Simulation summary

monoclinic Sr2NiPdS4 (space group #12) by evGW@r2SCAN -> calculated band gap 1.05 eV
87R-SiC (space group R3m), +2.4% biaxial strain in the (11-20) plane by GGA-PBEsol -> calculated band gap 1.63 eV; vs experimental value: unstrained SiC (2H, P63mc): band gap = 3.2 eV
tetragonal Ba2Pd4AuSb3 (space group #115) by GGA-PBEsol -> calculated band gap 0.00 eV
orthorhombic CoNiAl2 (space group #38) by GGA-PBEsol -> calculated band gap 0.00 eV
Sr2HFBr2 (space group P-4m2) by HSE -> calculated band gap 5.24 eV
rock salt rubidium fluoride by PBEsol+D3(BJ) -> calculated band gap 5.80 eV; vs experimental value: band gap = 10.3 eV (NaCl structure)
tetragonal LiAgIn2Se4 (space group #82), +1% (100) biaxial strain by AM05 -> calculated band gap 0.94 eV
tetragonal TiMoN (space group #109), [110] axis strained uniaxially by +1% by LAK -> calculated band gap 0.00 eV
monoclinic CsK2Cr3Te6 (space group #12), alternating spin-up and spin-down (100) planes by HSE (remark: doubtful: the k-points may have missed a band edge, or a crossing of bands) -> calculated band gap 0.79 eV
trigonal VPbGe (space group #151) by GGA-PBEsol -> calculated band gap 0.00 eV
trigonal Sn2GeSeTe2 (space group #156), (0001) in-plane biaxial strain of -3%, no out-of-plane cell relaxation by HSE12s (remark: doubtful: the gap is so narrow that the bands may be crossed or inverted) -> calculated band gap 0.03 eV
rhombohedral Ca4MgTe5 (space group #166), pressure: 1.5 GPa by WC -> calculated band gap 1.64 eV
HfTaNb2S8 (space group C2/m), +3% biaxial strain in the (100) plane, other dimensions held by vdW-DF-C09 -> calculated band gap 0.00 eV
rhombohedral CoSnBr6 (space group #148) by HSE -> calculated band gap 1.98 eV
trigonal SiP2O6F2 (space group #147) by optPBE-vdW -> calculated band gap 6.61 eV
HP2-SiS2 (space group P21/c) by GGA-PBEsol -> calculated band gap 2.57 eV
orthorhombic Cs2Na2HfSe4 (space group #21), at the lattice parameters of Cs2Na2HfTe4 by HSE -> calculated band gap 3.16 eV
trigonal Ba3SrFe2Se9 (space group #156), pressure: 6 GPa by PBEsol+DMFT (remark: not the ground state) -> calculated band gap 0.00 eV
orthorhombic Co2Ag2Sn3 (space group #38) by HSE -> calculated band gap 0.00 eV
Si2CN4 (space group Aea2), -1% uniaxial strain along [010] by DD-RSH-CAM -> calculated band gap 7.40 eV
trigonal Ir4NiCu (space group #156) by GGA-PBEsol -> calculated band gap 0.00 eV
orthorhombic GaAlPAs (space group #25), +1.5% (100) biaxial strain by GW (G₀W₀@r2SCAN) -> calculated band gap 1.85 eV
tetragonal CaLa5S8 (space group #82) by HSE -> calculated band gap 0.00 eV
orthorhombic ZrSeTe (space group #24), [010] axis strained uniaxially by +1% by GGA-PBEsol -> calculated band gap 0.84 eV